Computed values

When an O atom (bonded to 2 In and 2 Zn; 3.85 Å from the defect) at interstitial H (charge +1; as a hydroxyl; nearest metals Ga at 2.4 Å, In at 2.7 Å, Ga at 3.3 Å, Zn at 3.5 Å and Ga at 3.7 Å) in low-density non-crystalline InGaZnO4 (mass density 4.75 g/cm³) is calculated with r²SCAN (remark: such values missed their lab check; a learned potential made the glass), the ¹⁷O quadrupolar coupling constant C_Q is -3.66 MHz and the quadrupole asymmetry parameter η is 0.44.